Task: estimate the r2SCAN result for tetragonal Cu5Ni2Pt7W2 (I-42m, #121) (remark: doubtful: it includes the strain energy of another functional's geometry).
Answer: energy of mixing from WPt6Ni and WCu6Ni in the P4/mmm structure -78.28 meV/atom